Task: estimate the vdW-DF-cx result for HfZr₂N₃ in P3̄m1.
Answer: density of states N(E) averaged over approximately E_F ± 0.4 eV 0.308 states/eV per atom

Q: What does r2SCAN meta-GGA give for Ge substituting for P in GaAlPSb in R3m (1 in 7)?
A: The density of states N(E) averaged over approximately E_F ± 0.4 eV is 0.125 states/eV per atom.

Task: estimate the BLYP result for a neutral missing carbon atom (site 3 of 4) in ordered Si₂.₅Ge₀.₅C₂ in Cm (30-atom supercell).
Answer: density of states N(E) averaged over approximately E_F ± 0.4 eV 0.101 states/eV per atom

Q: What does DFT-LDA give for WAl4 in P1 (remark: doubtful)?
A: The density of states N(E) averaged over approximately E_F ± 0.4 eV is 0.284 states/eV per atom.

Task: estimate the r2SCAN meta-GGA result for an aluminum atom occupying a silicon lattice site (site 1 of 4) in Co₂PtNiSi₄ in Pm (12.5% Al doping).
Answer: density of states N(E) averaged over approximately E_F ± 0.4 eV 0.277 states/eV per atom

Q: What does DFT (PBE) give for TiSeTe in P-6m2?
A: The density of states N(E) averaged over approximately E_F ± 0.4 eV is 0.664 states/eV per atom.

Q: What does DFT-LDA give for a tin atom occupying an indium lattice site (site 2 of 3) in In₃GaSbBi₃ in Pmm2 (16.7% Sn doping)?
A: The density of states N(E) averaged over approximately E_F ± 0.4 eV is 0.351 states/eV per atom.

Task: estimate the AM05 result for a neutral iron antisite on the silver site in Fe₃Ag in Pm3̄m (32-atom supercell).
Answer: density of states N(E) averaged over approximately E_F ± 0.4 eV 1.018 states/eV per atom, electron spin polarization in an energy window around E_F -56.73 %, total magnetic moment per cell 64.53 μ_B and largest atomic spin magnetic moment 2.564 μ_B

Task: estimate the r2SCAN+D3(BJ) result for a bismuth atom occupying a titanium lattice site in TiMoS₃Se in P3m1 (1 out of 4).
Answer: density of states N(E) averaged over approximately E_F ± 0.4 eV 0.257 states/eV per atom

Task: estimate the DFT (PBEsol) result for VO₂(R).
Answer: density of states N(E) averaged over approximately E_F ± 0.4 eV 0.537 states/eV per atom, electron spin polarization in an energy window around E_F 71.44 % and largest atomic spin magnetic moment 1.016 μ_B

Task: estimate the vdW-DF-C09 result for a silver atom occupying a gold lattice site in PdAu in R3̄m (biaxially strained by +0.8% in the (0001) plane ({111} in cubic notation), 6.25% replaced by silver) (remark: doubtful).
Answer: density of states N(E) averaged over approximately E_F ± 0.4 eV 0.615 states/eV per atom

Q: What does BLYP give for a niobium atom occupying a zirconium lattice site in Zr₃Ti₂Si₃ in P6₃/mcm (1 out of 12)?
A: The density of states N(E) averaged over approximately E_F ± 0.4 eV is 0.647 states/eV per atom.